DFT results

[DFT-PBEsol] LiCrTe₂ (P3̄m1, trigonal): shear modulus (Hill average) = 26.23 GPa, Young's modulus (Hill average) = 65.35 GPa, elastic constant C11 = 94.20 GPa, elastic constant C12 = 30.42 GPa, elastic constant C13 = 28.87 GPa, elastic constant C33 = 45.73 GPa
[EV93] SrBa₂As₂ (P3̄m1, trigonal): mean electron effective mass = 0.47 m_e
[DFT-PBEsol] MnFeZrGe₂ (I4̄m2, tetragonal), (110) biaxial strain, ε∥ = +3%, ε⊥ = 0 (remark: doubtful): energy relative to the unstrained cell = 28.38 meV/atom
[DFT-r2SCAN] CoIr (P3m1): net magnetic moment = 1.1 μB/atom
[LAK] C₇H₈N₄Te (P2₁, monoclinic), (010)-plane biaxial strain: -1% (remark: doubtful): mean electron effective mass = 4.91 m_e
[PBEsol+D3(BJ)] Mg₂Ga₂O₂Se₃ (P3̄m1, trigonal): computed band gap = 0.0 eV
[DFT (LDA)] ScIn3N4 (P-43m): computed band gap = 1.2 eV
[DFT-PBEsol] Ir₈Ni (I4/mmm, tetragonal), +0.75% uniaxial deformation along [100]: density of states within about 0.2 eV of the Fermi level = 1.069 states/eV per atom, energy relative to the unstrained cell = 1.312 meV/atom, uniaxial stress, positive in tension = 3.947 GPa
[MS-B86bl] DyCu₂Si₂ (I4/mmm, tetragonal), +2% uniaxial deformation along [001] (remark: doubtful: the cells may be in different spin or electronic states, so their differences needn't come from the stated change): net magnetic moment = 0.9 μB/atom
[DFT-HSE06] Ni₂AuIn (P4/mmm, tetragonal): computed band gap = 0.0 eV
[HSE06+D3(BJ)] CAl4Br6O (R3m), on the lattice of CAl4Cl6O: computed smallest direct gap = 2.957 eV
[DFT-PBEsol] Mg₃Sc₂O₆ (R3m, rhombohedral), same cell size and shape as Mg₃Ga₂O₆: mean electron effective mass = 0.71 m_e